We ran PBEsol on Cd3SSe2 [P31m] and found that its heat of formation is -0.59 eV atom⁻¹.
We ran AM05 on ScTiNbAu [P4mm] (remark: doubtful: it includes the strain energy of another functional's geometry) and found that its heat of formation is -0.25 eV atom⁻¹.
When Cd₄In₆O₁₂Te [I4̄3m] is calculated with SevenNet-0 (machine-learned potential), the heat of formation is -1.25 eV atom⁻¹.
When dihafnium nitride (Hf₂N) [P3̄m1] is calculated with RPA@r2SCAN, the heat of formation is -1.25 eV atom⁻¹.
We ran rev-vdW-DF2 on H₆S₂IBr [R3m] and found that its heat of formation is -0.26 eV atom⁻¹.
We ran HSE06 on In₇As₂Sb₅ [R3m] and found that its heat of formation is -0.25 eV atom⁻¹.
We ran PBEsol on SnSi₆C [P4̄2m] and found that its heat of formation is 0.29 eV atom⁻¹.
We ran MACE-MPA-0 (machine-learned potential) on Mo₂Cu₃Ag₃ [Amm2] and found that its heat of formation is 0.57 eV atom⁻¹.
When SbInO₃ [R3c] is calculated with PBEsol, the heat of formation is -1.42 eV atom⁻¹.
When iron digermanide (FeGe₂) [P4₂/mnm] is calculated with PBEsol, the heat of formation is -0.11 eV atom⁻¹.
When MgHg2Se2Te [Cm] is calculated with r2SCAN, the heat of formation is -0.59 eV atom⁻¹.
When KSeO₄ [P1̄] is calculated with r2SCAN, the heat of formation is -1.02 eV atom⁻¹.
When Cd5Hg3S8 [P3m1] is calculated with PBEsol, the heat of formation is -0.48 eV atom⁻¹.
We ran r2SCAN+SOC on CdHg₂ZnTe₄ [P3m1] and found that its heat of formation is -0.37 eV atom⁻¹.
When ordered CdSe₀.₅Te₀.₅ [I4̄2d] is calculated with PBEsol, the heat of formation is -0.47 eV atom⁻¹.
We ran r2SCAN on K3Co2BiO6 [C2/m] (remark: not the ground state) and found that its heat of formation is -1.32 eV atom⁻¹.